DFT results

## Sr2Pd3 [Cmce]
r²SCAN results
volume per atom: 23.4 Å3/atom

## CS2 (carbon disulfide) [Cmce], (012) facet
r2SCAN+rVV10 results
surface formation energy: 0.12 J/m²

## Fe2(C2H10N2)(SO4)2F2·2H2O [P-1]
r2SCAN+rVV10 results
G-modulus: 19 GPa
Young's modulus of elasticity: 49 GPa

## Ba8Ca8La8Bi7SbO48 [C2/m]
r2SCANh results
calculated E_gap: 3.65 eV

## Tb2Sn2O7 (terbium stannate) [Fd-3m]
the study of doping limits (r2SCAN, against HSE06's band edges) results
n-type doping limit below the conduction band minimum: 0.31 eV
p-type pinning energy relative to the VBM: 1.04 eV
minimum of the electron and hole doping limits: 0.31 eV

## Ag2HgSiSe4 [I-42m]
HSE06 results
calculated smallest valence-to-conduction band separation at the same k-point: 1.00 eV
calculated E_gap with SO coupling: 0.91 eV

## Fe5B6 [Cmmm]
r²SCAN results
largest atom-resolved magnetic moment: 1.90 Bohr magnetons
magnetic polarization J: 1.22 T
magnitude of the spin polarization at the Fermi level: 45 %
magnetic energy difference ΔE = E_other − E_FM (lowest-energy other order): 7 meV per magnetic atom

## Ti4VGa3 (110) surface [I4/mmm]
r²SCAN results
surface formation energy: 2.26 J/m²

## HfTi2N3 (103) surface [Immm]
r²SCAN results
remark: on (103), next to Hf and N
r2SCAN activation energy for dissociation of adsorbed H2: 0.63 eV
activation barrier E_a for dissociative adsorption of H2(g) calculated with the r2SCAN functional: 0.5 eV
H2 dissociated-state energy with the fragments next to each other (r2SCAN meta-GGA): 0.22 eV
E_TS for H2 dissociation in r2SCAN: 0.50 eV

## Bi2Se3 (bismuth selenide) [C2/m]
QSGW results
calculated E_gap: 1.11 eV
experiment: Bi2Se3 (tetradymite, R-3m): band gap = 0.27 eV (298 K)

## Ba2Sb3 (001) surface [P2_1/c]
r2SCAN+rVV10 results
remark: may be polar
surface formation energy: 0.60 J/m²

## Ta5Ru [C2/m]
r²SCAN results
enthalpy of formation: -0.23 eV atom⁻¹

## ordered Mg0.25Zn0.75Se [I-42m]
r2SCAN+rVV10 results
crystal elongation from the Wulff construction: 1
equilibrium morphology flatness: 1.02
proportion of the equilibrium particle surface occupied by the dominant facet type: 66 %
mean surface energy of the equilibrium morphology: 0.57 J/m²
formation energy of a 5 nm nanoparticle: -0.863 eV atom⁻¹
equilibrium crystal shape (ECS) sphericity Ψ: 0.909

## Ti8NiCu3 [P4/mmm]
r²SCAN results
bulk modulus B: 138 GPa

## CuSbP2Te6 (0001) surface [R-3]
r2SCAN+rVV10 results
surface formation energy: 0.15 J/m²

## BaFeTeO6 [P312]
r2SCAN+U results
remark: the magnetic order is undecided
largest atom-resolved magnetic moment: 3.41 Bohr magnetons
magnetic polarization J: 0.35 T
magnetic energy difference ΔE = E_other − E_FM (lowest-energy other order): 0.0 meV per magnetic atom